Simulation summary

V_O with added F near the a-Al2O3/a-In3GaZn2O8 interface, z = 0.4 Å into amorphous Al2O3, with z = 0 at interface 2 by HSE06 (remark: one site in one model; a nearby site is lower; a lower state of another sort isn't counted; includes a wider rearrangement of the stack; a lower structure may be missing; not checked against measurements) -> F binding energy relative to interstitial F 4.8 Å into a-Al2O3, positive if bound, EF at the VBM of a-In3GaZn2O8 1.73 eV, energy to release F to an interstitial site 4.8 Å into amorphous Al2O3, Fermi level at mid-gap of amorphous In3GaZn2O8 1.73 eV, F binding energy relative to interstitial F 4.8 Å into a-Al2O3, positive if bound, EF at the CBM of a-In3GaZn2O8 1.73 eV